Calculated properties

Formula; Space group; Theory; Spectral width of the indefinite-permittivity range [eV]; Mean interband ε″ (800–2500 nm)
Sc6MoSb2; P-62m; r²SCAN; 0.00; 30